Calculated properties

* C6H22Cl4N2Sn (P-1, #2): r2SCAN+rVV10 shifted to the HSE06 gap RI (long-wavelength limit) 1.66, electronic dielectric constant 2.77, optical constant n at 589 nm 1.69, Δn (long-wavelength limit) 0.022, Δn(589 nm) 0.023, Abbe number 43
* Pb2InUS6 (R3, #146): r2SCAN+rVV10 shifted to the HSE06 gap RI (long-wavelength limit) 2.82, electronic dielectric constant 7.95, optical constant n at 589 nm 3.19, Δn (long-wavelength limit) 0.106, Δn(589 nm) 0.147, photon energy hν at the 1 per micron onset of direct absorption 2.31 eV
* LiInPaBr6 (P-31c, #163): r2SCAN+rVV10 shifted to the HSE06 gap RI (long-wavelength limit) 1.87, electronic dielectric constant 3.50, optical constant n at 589 nm 1.92, Δn (long-wavelength limit) 0.006, Δn(589 nm) 0.009, Abbe number 26
* Th2N2Se (P-3m1, #164): r2SCAN shifted to the HSE06 gap RI (long-wavelength limit) 2.64, electronic dielectric constant 6.98, optical constant n at 589 nm 2.79, Δn (long-wavelength limit) 0.030, Δn(589 nm) 0.038, photon energy hν at the 1 per micron onset of direct absorption 3.11 eV